Calculated properties

Calculations on Hf2CoNi3Si4 [Cm] with PET-OMat-S (machine-learned potential) (remark: without LO-TO splitting) yield a highest phonon wavenumber at q = 0 (without LO–TO splitting) of 505 cm-1.